DFT results

| Compound | Symmetry | Functional | Plasma frequency [eV] | Root mean square (RMS) electron velocity on the Fermi surface [×10⁵ m/s] | ρ0 × λ [×10⁻¹⁶ Ω m²] | Minimum plasma frequency [eV] | Largest principal value of ωp [eV] | ρ × λ (best axis) [×10⁻¹⁶ Ω m²] |
|---|---|---|---|---|---|---|---|---|
| In₂Pd₂Zr | Pmmn | r2SCAN meta-GGA | 3.82 | 5.21 | 18.9 | 1.99 | 4.71 | 12.9 |